Simulation summary

1. Ag2 Al2 Zn3 (C2/m), substitutional Cd impurity at the Al site, substituted fraction x = 1/8: PBEsol+D3(BJ) density of electronic states g(E) within roughly 0.4 eV on either side of the Fermi level 0.323 states/eV per atom
2. Co4Pt6Ni2CuAu3 (P1): DFT (r2SCAN) magnetic moment 0.68 Bohr magnetons per atom
3. In2 N6 Sc3 Y1 (C2), substitutional Si impurity at the N site (site 1 of 3), substituted fraction x = 1/18: DFT-PBEsol substitutional energy 5.27 eV
4. Ge1 Si2 Ta3 W3 (P-62m): PET-OMat-S (machine-learned potential) Hill shear modulus 107.3 GPa, isotropic Young's modulus in the Voigt–Reuss–Hill (VRH) scheme 278.4 GPa, C11 378.6 GPa, C12 168.0 GPa, C13 170.7 GPa, C33 293.6 GPa
5. Ir1 O5 W1 (Amm2), substitutional Cl impurity at the O site (next to 2 Ir and 1 W), substituted fraction x = 1/20: vdW-DF2 (remark: doubtful: it includes the strain energy of another functional's geometry) substitutional energy 1.99 eV
6. K1 Na2 O4 V1, film, in (100) orientation,, ~14 Å thick, indexed on the ordered crystal's axes, outermost O replaced by Se: HSE12 conduction band minimum below the vacuum level 3.92 eV
7. TaMo2Se2Te4 (P3m1): rev-vdW-DF2 density of electronic states g(E) within roughly 0.4 eV on either side of the Fermi level 0.505 states/eV per atom
8. Zr3Ge2SiN8 (Imm2): DFT (r2SCAN) cell length a 5.897 Å, length of lattice vector b 6.218 Å, length of lattice vector c 9.123 Å
9. (001) Mg2 Y1 surface (I4<sub>1</sub>/amd), 13.8 Å slab: DFT (LDA) (remark: doubtful: it includes the strain energy of another functional's geometry) surface formation energy 0.99 J/m2
10. (010) Ba3 Ga2 Ge2 surface (Immm), 10.0 Å slab: hybrid DFT (HSE06) calculated bandgap energy 0.00 eV
11. Au1 Pd2 Zr1 (I4/mmm): PBEsol+DMFT maximum long-time d-shell magnetic moment in the paramagnetic phase 0.000 Bohr magnetons, maximum instantaneous local moment of a d shell 0.726 Bohr magnetons, quasiparticle mass enhancement 1.006
12. (11-20) Bi1 Sc2 Se1 surface (R3m), 7.8 Å slab: DFT (r2SCAN) conduction band minimum below the vacuum level 3.82 eV
13. RuCoNi (I4mm), (110) surface, 10.8 Å film: HSE03 (remark: doubtful) magnetic moment 1.61 Bohr magnetons per atom
14. ordered ZnS<sub>0.75</sub>Se<sub>0.25</sub> (P6<sub>3</sub>mc), substitutional Br impurity at the Se site, substituted fraction x = 1/6: DFT (r2SCAN) substitutional energy 1.99 eV
15. O1 Zr3 (P6<sub>3</sub>22), substitutional Sc impurity at the Zr site, substituted fraction x = 1/18: DFT-PBEsol substitutional energy -0.10 eV
16. (10-10) Ru5 Ta1 surface (P-62m), 16.4 Å slab: SG4 (remark: doubtful: it includes the strain energy of another functional's geometry) surface formation energy 3.42 J/m2
17. Ta2NbN3 (Amm2), O substituting for N (next to 6 Ta), 6.67% O: DFT (r2SCAN) density of electronic states g(E) within roughly 0.4 eV on either side of the Fermi level 0.089 states/eV per atom
18. Hf1 Mg2 Pb1 (P4/mmm): rev-vdW-DF2 density of electronic states g(E) within roughly 0.4 eV on either side of the Fermi level 0.506 states/eV per atom
19. Mg1 O4 Ru1 (Pnc2), neutral Ru on the Mg site, supercell of 24 atoms: r2SCAN+D3(BJ)-ATM density of electronic states g(E) within roughly 0.4 eV on either side of the Fermi level 0.624 states/eV per atom
20. CdHg5S2Te4 (P3m1): DFT (LDA) calculated energy gap between occupied and unoccupied states 0.000 eV
21. (001) Au5 Cu2 surface (C2/c), 10.8 Å slab: hybrid DFT (HSE06) (remark: doubtful: it includes the strain energy of another functional's geometry) surface formation energy 1.01 J/m2
22. (001) Cs1 F2 surface (I4/mmm), 7.1 Å slab: vdW-DF3-opt1 calculated bandgap energy 0.00 eV
23. O2 Si1 (Ibam), substitutional Cu impurity at the Si site (site 1 of 2), substituted fraction x = 1/12: hybrid DFT (HSE06) cell length a 5.160 Å, length of lattice vector b 11.08 Å, length of lattice vector c 8.979 Å, mean dopant-site bond length (CN = 4) 1.795 Å, relative change in mean atomic volume 4.820 %
24. (010) Cd1 Pb3 Se1 Te3 surface (Amm2), 8.8 Å slab: hybrid DFT (HSE06) conduction band minimum below the vacuum level 3.41 eV